Simulation summary

According to HSE06-D3(BJ)//r2SCAN+rVV10 with a ωB97M-V cluster correction, the reaction O-WCl4* + SiH4 → O-WHCl3* + SiH3Cl (ligand swap with a co-reactant; following O-H* + WCl5 → O-WCl4* + HCl; the grafted W is bonded to one O and one OH of the surface) on SiO2(101) surface (α-cristobalite) bearing 4.9 OH/nm² as single silanols (1.63 nm² cell) (remark: not checked against measurements) has an activation barrier (from the adsorbed state) of 0.86 eV, a transition-state energy (relative to the separated reactants) of 0.51 eV, a reverse barrier (from the adsorbed products) of 0.82 eV and an overall barrier (largest rise from any state to a later one, desorption included) of 0.86 eV. According to r2SCAN+rVV10 with HSE06 band edges, interstitial Si (Si(i)) in cristobalite-like germanium diselenide (I-42d, No. 122) (remark: a lower state may be missing) has a transition level above valence band (-1/-2) of 1.64 eV and a transition level below conduction band (-1/-2) of 0.73 eV. According to r2SCAN, an O atom (bonded to 2 In and 2 Zn; 3.52 Å from the defect) at interstitial H (charge -1; as H on metal; nearest metals Zn at 1.7 Å, Zn at 1.8 Å, In at 2.1 Å, Zn at 3.1 Å and Zn at 3.7 Å) in amorphous indium zinc oxide with an atomic In:Zn ratio of 1:2 (remark: not checked against measurements; a learned potential made the glass; usually not the lowest form at this charge; without the cell's charged background, about 0.2 eV higher per unit of positive charge; with the core hole its sign may differ) has an initial-state O 1s binding-energy shift (relative to its element's mean in the defect-free film) of 0.10 eV and an initial-state O 1s binding-energy shift (relative to the same atom without the defect) of -0.03 eV. At the rev-vdW-DF2//r2SCAN+rVV10 level, bis(ethylcyclopentadienyl)ruthenium adsorbed on a full inhibitor layer of trimethoxy(propyl)silane (bound by Si(nPr)(OMe)3 + H* → SiC5H13O2* + CH4O; 2.0 per nm²), less one molecule per cell, on a-TiO2 slab with 4.1 surface OH per nm² (1.46 nm² cell) (remark: not checked against measurements; one patch of a glass that a learned potential made) shows a molecular adsorption energy (negative if bound) of -0.84 eV. According to PBEsol at r2SCAN's lattice, the H–O complex (H(i)–O(i)) in IGZO (InGaZnO4) (P2/m, No. 10) (Ga and Zn ordered in rows, charge -1, C1 but nearly Cs symmetry, local vibrational mode: the 3rd highest of 4 found about its light atoms) (remark: its lab check passed, but had no case like this; the defect has a further local mode, which wasn't calculated) has a harmonic wavenumber of 783 cm-1. According to r2SCAN on r2SCAN+rVV10 geometries, a surface Ru atom (bonded to H and 9 Ru, and to Si of the adsorbate; 0.1 Å above the adsorbate-free surface's top heavy atom) beside reacted SiHMe3 (split into C3H9Si (on Ru) and H (on Ru)) on adsorbate-free Ru(0001) (coverage 0.99 per nm²) (remark: other products may be lower) has a Bader charge of Ru (ground state) of -0.21 e and a Bader charge of Ru (with the core hole, counting its charge) of -0.48 e. At the HSE06 (relaxed in HSE06) level, interstitial H in a non-crystalline In-Ga-Zn mixed oxide (In:Ga:Zn = 10:1:1 by moles of metal) (remark: a learned potential made the glass; not checked against measurements; leaves out levels buried in the valence band; some of its traps are shallow in r2SCAN, and may ionise in a larger cell) shows a standard deviation over sites of the filled Kohn-Sham defect level (charge -1, as a hydroxyl beside two trapped electrons) of 0.31 eV. According to r2SCAN, an O atom (bonded to 3 In and 1 Zn; 3.74 Å from the defect) at interstitial H (charge -1; as a hydroxyl; nearest metals Ga at 2.3 Å, Ga at 2.4 Å, Zn at 2.6 Å, Zn at 2.6 Å and Zn at 2.6 Å) in a-InGaZnO (In:Ga:Zn = 2:1:1) (remark: such values missed their lab check; a learned potential made the glass; it may ionize in a larger cell; metals trap two of the electrons, and in HSE06 such forms are almost never as stable as charge +1) has a quadrupole coupling C_Q of ¹⁷O of 2.78 MHz and a field-gradient asymmetry η of 0.48. At the B2GP-PLYP-D3(BJ)//ωB97X-D3(BJ) level, gaseous RuF3(OH) (name: trifluoro(hydroxo)ruthenium) (remark: a ground state's spin is unsure) shows an electronic energy of the singlet relative to the quintet of 0.31 eV and an electronic energy of the triplet relative to the quintet of 0.37 eV. At the r2SCAN level, Si at the B position (Si(B)) in boron nitride (BN) (F-43m, No. 216) (charge -1) (remark: such values missed their lab check, which had only other elements) shows an initial-state B 1s binding-energy shift from the perfect crystal (mean over 2 atoms 5.0 Å from the defect's centre) of -0.90 eV. At the r2SCAN level, an O atom (bonded to 1 Ga and 3 Zn; 2.96 Å from the defect) at an O vacancy (charge +2; the missing O was bonded to 1 Ga and 2 Zn; nearest metals Ga at 1.9 Å, Zn at 2.9 Å, Ga at 2.9 Å, Zn at 3.0 Å and Zn at 3.1 Å) in amorphous gallium zinc oxide with an atomic Ga:Zn ratio of 2:1 (remark: such values missed their lab check; a learned potential made the glass) shows a quadrupole coupling C_Q of ¹⁷O of 4.61 MHz and a field-gradient asymmetry η of 0.84. At the r2SCAN+rVV10 level, a C atom (in C2H4O2; bonded to 3 H and C) of reacted acetic acid (inserted into a surface Si-Si bond) on Si(100)-(2×1):F with F–Si–Si–F dimers (coverage 0.85 per nm²) (remark: other products may be lower) shows a bond length C-H of 1.09 Å, a bond length C-C of 1.51 Å and a height above the adsorbate-free surface's top heavy atom of 1.3 Å.